Calculated properties

When a germanium vacancy in zinc-blende Si0.5Ge0.5 (F-43m, cubic) (an ordered alloy, charge -1, spin 1/2, about Cs symmetry, nucleus: Ge with 4 Si at 2.40 to 2.42 Å, 6.26 Å from the atom with the most spin) is calculated with r2SCAN on HSE06 geometries (remark: a lower, rearranged state exists; the state is in doubt; the ground state is unsure; the isotropic part lacks core polarization), the a_iso(⁷³Ge) is -4.06 MHz and the anisotropic ⁷³Ge hyperfine coupling constant b (A∥ = a + 2b) is -0.92 MHz. We ran HSE06 on r2SCAN geometries on an O atom (bonded to 1 In and 2 Zn; 3.65 Å from the defect) at interstitial H (charge -1; as H on metal; nearest metals In at 1.8 Å, Ga at 2.8 Å, In at 3.1 Å, In at 3.1 Å and Zn at 3.2 Å) in a-InGaZnO4 (low density, 4.75 g/cc) (remark: such values missed their lab check; a learned potential made the glass; usually not the lowest form at this charge) and found that its ¹⁷O quadrupole coupling constant (C_Q) is 5.79 MHz. When interstitial nitrogen in wurtzite gallium nitride (net spin 1 μB at charge +2 and 2 μB at charge +1) is calculated with DFT (r2SCAN) (remark: one charge would lose its carrier to a band; this method missed its lab check), the (+/2+) charge transition level above the VBM is -0.15 eV and the (+/2+) charge transition level below the CBM is 2.52 eV. We ran DFT (PBEsol) on w-GaN with 8.33% As on the anion sublattice (stress-free, Ga48N44As4 cell, single domain) (remark: not checked against measurements) and found that its e33 is 0.74 C m⁻², its e31 is -0.33 C m⁻², its e15 is -0.23 C m⁻² and its piezoelectric stress constant e31,f of a clamped thin film is -0.51 C m⁻². When the gas-phase reaction Si(CH3)2(N(CH3)2)2 + Si(O)(OSiH3)3 → Si(CH2)(CH3)(N(CH3)2)2 + Si(OH)(OSiH3)3 (second reactant: a molecular model of a non-bridging oxygen, which is an Si-O radical; surface modeled: silica) is calculated with r2SCAN-D4//ωB97X-D3(BJ) (remark: not checked against measurements), the reaction enthalpy ΔHr (298 K) is -89.0 kJ/mol. When P42/nmc tetragonal Hf0.5Zr0.5O2, Ba on 3.12% of cation sites, compensating O vacancies on 1.56% of O sites (clamped to the polar phase's (111) plane at -3% biaxial strain, in its own lowest orientation, one quasi-random Zr16Hf15BaO63 cell) is calculated with DFT (r2SCAN) (remark: not checked against measurements; the tetragonal cell is distorted, and is tetragonal only on average), the mean electronic dielectric constant is 4.71. We ran DFT (r2SCAN) on an O atom (bonded to 4 In; 3.71 Å from the defect) at interstitial H (charge +1; as a hydroxyl; nearest metals In at 2.4 Å, In at 2.7 Å, In at 2.8 Å, In at 2.9 Å and In at 3.3 Å) in amorphous indium-zinc oxide (2:1 In:Zn) (remark: not checked against measurements; a learned potential made the glass; without the cell's charged background, about 0.2 eV higher per unit of positive charge; with the core hole its sign may differ) and found that its initial-state ΔBE(O 1s) vs. the O mean in the defect-free film is 0.29 eV and its initial-state O 1s core-level binding energy shift relative to the same atom in the defect-free structure is 0.07 eV. When O at a vacancy trap on the Ir sublattice of AlIr (Pm-3m, cubic) (O next to 4 Al and 1 Ir) is calculated with DFT (r2SCAN) (remark: the real crystal is probably full of vacancies, unlike this ideal one), the net Bader charge of oxygen is -1.60 e and the O Bader volume is 11.0 Å³.